DFT results

According to DFT-r2SCAN, an O atom (bonded to 3 In and 1 Ga; 2.94 Å from the defect) at an O vacancy holding one H (charge +1; as H on metal; the missing O was bonded to 4 In; nearest metals In at 2.0 Å, In at 2.2 Å, In at 2.4 Å, In at 2.6 Å and In at 3.3 Å) in amorphous indium gallium oxide with an atomic In:Ga ratio of 3:1 (remark: such values missed their lab check; a learned potential made the glass) has a ¹⁷O quadrupole coupling constant (C_Q) of -0.74 MHz and an asymmetry parameter η of the electric field gradient tensor of 0.71.
At the DFT-r2SCAN level, a free-standing [100] nanowire (d = 0.64 nm) of Ni2Si (Pnma, no. 62) (15 atoms/cell, cell formula Ni10Si5) (remark: this method missed its lab check on elements' work functions; partly reconstructed from the ideal cut; magnetic here, unlike the bulk, perhaps spuriously) shows a work function Φ of 4.71 eV.
At the HSE06 ΔSCF on r²SCAN+rVV10 geometries level, a Cl atom (bonded to Ga of the surface) of the adsorbed product of the step TiCl4 → TiCl3* + Cl* on bare (110) face of GaAs (coverage 0.74 × 10¹⁴ cm⁻²) (remark: its lab check passed, but had no case like this; the product may have lower forms) shows a Cl 2p3/2 core ionization energy (relative to the vacuum level of the surface with no adsorbate, calibrated using one experimental peak) of 202.81 eV.
At the transition-state theory on rev-vdW-DF2//r²SCAN+rVV10 level, the reaction N-H* + Zr(NMe2)4 → N-Zr(NMe2)3* + HNMe2 (first ligand exchange) on TiN(111) terminated by a full NH layer at the next N lattice sites (0.93 nm² simulation cell) (remark: r2SCAN+rVV10 missed its lab check on barriers; a higher saddle may lie on the way; crowded by its periodic images) shows a lg(k/s⁻¹), adsorbed state → TS, at 100 °C of 5.3, a lg(k/s⁻¹), adsorbed state → TS, at 200 °C of 6.7, a lg(k/s⁻¹), adsorbed state → TS, at 300 °C of 7.6 and a lg(k/s⁻¹), adsorbed state → TS, at 400 °C of 8.3.
At the r²SCAN+rVV10 level, a single Sb adatom on 1L-WS2 (remark: not checked against measurements) shows an Ead, free-atom reference (negative for exothermic adsorption) of -0.235 eV.
According to PBEsol ΔSCF on r²SCAN+rVV10 geometries, a Cl atom (bonded to 3 Rh of the surface; one of 2 alike) of reacted WOCl4 (split into Cl2OW (on Rh) and 2 × Cl (on Rh)) on clean (111) surface of rhodium (coverage 1.01 × 10¹⁴ cm⁻²) (remark: its lab check passed, but had no case like this; other products may be lower) has an EB(Cl 2p3/2) (EF = 0, calibrated to one experimental line) of 198.71 eV.
At the HSE06 on r²SCAN geometries level, Ga-site-doped GaP (F-43m) with 7.7×10²⁰ Si atoms per cm³ (3.12% of that sublattice) (non-SOC calculation, ordered array of neutral impurities, host at its undoped r2SCAN lattice constants) (remark: this method missed its lab check) shows an optical mass m_opt of the unperturbed host bands filled to the same electron concentration of 0.420 m₀ and a rigid-band unscreened plasma energy of the pristine host at equal electron density of 1.59 eV.
According to HSE06 ΔSCF on r²SCAN+rVV10 geometries, an N atom (in C4H12N, which has no bond to the surface; bonded to 2 H and 2 C; donating 2 H bonds to O) of reacted HNEt2 (turned into C4H12N (with H from the slab, with no bond to the surface)) on OH-terminated α-quartz SiO2(0001) with 9.7 OH nm⁻² as geminal silanols (coverage 0.70 × 10¹⁴ cm⁻²) (remark: not checked against measurements; other products may be lower) has a core-level N 1s binding-energy shift (relative to N bonded to H and 2 C in gaseous HNEt2) of 2.32 eV.
According to DFT-r2SCAN, the point defect Fe_Al in AlN (spin-polarized, total moment 5 μB at charge state 0 and 4 μB at charge state -1) (remark: such barriers missed their lab check, and real ones can be far lower) has a classical electron trapping barrier from configuration-coordinate potential energy curves, defect charge 0 before capture of 0.64 eV, an electron capture barrier from Marcus theory (initial charge state 0) of 0.56 eV and a Marcus activation energy for hole capture by the defect in charge state -1 of 2.44 eV.
At the r²SCAN+rVV10 level, a free-standing (011) film of 8 cation layers cut from polar orthorhombic (Pca21) HfO2 (polar axis c, 1×2 cell, with 3 × (OH⁻ added on the positive face and H⁺ added on the negative face) per 74 Å² cell) (remark: the same calculation in HSE06 missed its lab check; it may have no barrier to the lower form; sensitive to the arrangement of H; only metastable; the k-mesh can miss a band edge) shows an ionization energy from the bulk VBM at the positive polar surface of 6.90 eV and an ionisation potential from the bulk valence band maximum at the negatively polarised face of 6.73 eV.
According to r²SCAN+rVV10, CoCp(CO)2 adsorbed on fluorinated rutile TiO2(110), with 5.2 terminal F and 5.2 bridging F per nm² (0.87 intact molecules per nm²) (remark: the gap nearly closes, so it's sensitive to the cell and method; the surface is metastable, as it has a lower form) has a net QTAIM charge of the adsorbate of 0.93 e, a ΔE_vac on adsorption of -2.72 eV and an absolute Hirshfeld spin moment of the adsorbate of 0.93 Bohr magnetons.
At the DFT-r2SCAN level, BaTiO3 (100) (P4mm, no. 99) (tetragonal perovskite structure, 15.9 Å slab, relaxed in the 1×1 cell, cut between atomic planes 1.99 Å apart, with Ti and O outermost on one side and Ba and O on the other, on the side cut with Ti and O outermost, for the Ba atom 1.91 Å below the outermost atom) (remark: in r2SCAN the structure is unstable, or nearly so, even before it's strained; may depend on the slab's thickness) shows a z − z_bulk (z along the outward surface normal) of 0.10 Å, a displacement parallel to the surface from the ideal bulk site of 0.02 Å, a QTAIM atomic charge of 1.57 e and a nearest Ba–O separation of 2.701 Å.
At the DFT-r2SCAN level, wurtzite-structure GaN containing 8.33 at.% calcium and 8.33 at.% silicon relative to total cations ((0001) film, 0% biaxial strain, one Ga40Ca4Si4N48 SQS) (remark: the same calculation in r2SCAN+rVV10 missed its lab check) shows a high-frequency dielectric constant perpendicular to the c axis of 5.37 and an ε∞,∥ of 5.52.
At the DD-PBE0 on r²SCAN geometries level, an extra Ir atom in amorphous AlN (mean over cells' lowest sites) (remark: not checked against measurements; a learned potential made the glass; charge or spin leaves the guest in some cells) shows a (3+/2+) charge transition level above the VBM of 0.72 eV and a (2+/1+) charge transition level above the VBM of 1.07 eV.
At the PBEsol + transition-state theory with r²SCAN vibrations level, a vacancy on the Nb sublattice at the Nb/Si-terminated (11-20) facet of NbSi2 (C40) (most stable termination, unreconstructed) (remark: the same calculation in r2SCAN missed its lab check on pure metals' adatoms; a lower path may exist; may not be converged with the cell's size; this ideal face wouldn't be stable in equilibrium) shows a log10 D of the defect itself, not weighted by its concentration, in cm²/s at 300 °C across [001] of -19.6, a log10 of the surface mass-transport diffusivity δD (cm³/s) at 100 °C across [001], stoichiometric crystal of -42.3, a log10 of the surface mass-transport diffusivity δD (cm³/s) at 300 °C across [001], stoichiometric crystal of -30.0 and a log10 of the surface mass-transport diffusivity δD (cm³/s) at 400 °C across [001], stoichiometric crystal of -26.6.
According to harmonic transition-state theory on optB88-vdW//rev-vdW-DF2, the reaction Al(N(CH3)3)* → Al* + N(CH3)3* on Al/Cu-terminated θ-CuAl2(101) (remark: the same calculation in rev-vdW-DF2 missed its lab check on barriers) has a log10(k1/s⁻¹), forward step, T = 200 °C of 6.5, a log10(k1/s⁻¹), forward step, T = 300 °C of 7.7, a log10(k1/s⁻¹), forward step, T = 400 °C of 8.6 and a 300 °C reverse rate constant per site at unit coverages, log10(k/s⁻¹) of 8.6.
According to DFT-r2SCAN, N substituting for O, with H added, near the a-HfO2/a-In3GaZn2O8 interface (0.5 angstroms inside the In3GaZn2O8 (amorphous) from interface 1) (remark: one site in one model; one charge is only metastable; the glass itself may hold the carrier; the passivant doesn't stay bonded at the defect; the same calculation in HSE06 missed its lab check) has a defect level (+1/0) above EV of a-In3GaZn2O8 of -0.41 eV.
At the ωB97M(2) with measured sublimation enthalpies and rev-vdW-DF2's formation energy of the solid level, the reaction MoCl5(g) + 39/4 SiH2I2(g) → MoSi2(s) + 5/4 SiCl4(g) + 13/2 SiHI3(g) + 13/2 H2(g), per MoCl5 consumed (remark: the same calculation in ωB97M-V missed its lab check) shows a 298 K reaction enthalpy of -6.39 eV.
At the LAK on r²SCAN geometries level, a Ga atom (bonded to 4 O; 3.80 Å from the defect) at interstitial H (charge -1; as H on metal; nearest metals Zn at 1.6 Å, Ga at 1.9 Å, Ga at 2.9 Å, Ga at 2.9 Å and Ga at 3.0 Å) in amorphous gallium zinc oxide with an atomic Ga:Zn ratio of 2:1 (remark: such values missed their lab check; a learned potential made the glass; usually not the lowest form at this charge) shows a C_Q (e²qQ/h) of ⁷¹Ga of 17.7 MHz.
At the RPBE on rescaled r²SCAN geometries level, the point defect B_i in MoN (Pnma, no. 62) (preferred site, B from B2H6 with H2 evolution) (remark: not checked against measurements; the defect's cell may have distorted, which slightly raises its energy) shows a dissolution energy neglecting zero-point vibrations of 3.27 eV and a heat of solution with the ZPE correction calculated in r2SCAN of 2.97 eV.
At the r²SCAN-D4/SMD//B3LYP-D4 level, the aqueous reaction S(O)2(OH)(OOH) + H16Si10 (SMILES [SiH2]1[SiH]2[SiH2][SiH]3[SiH2][SiH]1[SiH2][SiH]([SiH2]2)[SiH2]3) → H2SO4 + H16OSi10 (SMILES O[Si]12[SiH2][SiH]3[SiH2][SiH]([SiH2][SiH]([SiH2]3)[SiH2]1)[SiH2]2) (undissociated molecules at 1 mol/L in pure water, no explicit solvent) (remark: checked against only a few measurements) shows a Gibbs free energy of reaction at 25 °C of -406.3 kJ/mol.
According to LC-ωPBE-D3(BJ)/SMD//B3LYP-D4, the oxidation of the Si–Ge bond in SiGe (modeled by the cluster Si(GeH3)3-GeH3) by H2O2 combined with HF in aqueous solution (+3 explicit H2O, [preassociated etchant] = 1 M, one-step oxidation) (remark: this method missed its lab check) has a Gibbs energy change ΔG for forming the prereaction complex from the separated reactants at 25 °C of 21.2 kJ/mol, a GTS − G_reactants (separated reactants) for forming Si-O and Ge-O, breaking Si-Ge and O-O and transferring 4 H, at 25 °C of 172.2 kJ/mol and a free energy of the product complex with respect to the isolated reactants at 25 °C of -386.5 kJ/mol.
At the DFT-r2SCAN level, GeO2/Ge(001) interface with a nearby oxygen vacancy (2.1 Å into the amorphous GeO2 from interface 1, total charge +1, reaction: Ge-H-Ge → Ge-Ge + H on a nearby anion) (remark: one path at one site in one model; not checked against measurements) shows a forward barrier height of 1.32 eV.
At the HSE06-D3(BJ)//r²SCAN+rVV10 level, the ligand transfer F* + SiI4 → I* + SiFI3, which hands I to a top La atom (originally bonded to 9 F) on LaF3(0001) (1.33 nm² cell) (remark: r2SCAN+rVV10 missed its lab check on barriers; other bonds change too) shows an Ea from the adsorbed state of 0.51 eV, an apparent activation barrier relative to the separated reactants of -0.57 eV, a reverse barrier height referenced to the adsorbed products of 1.32 eV and an effective barrier including desorption, defined as the largest rise from any state to a later state of 1.09 eV.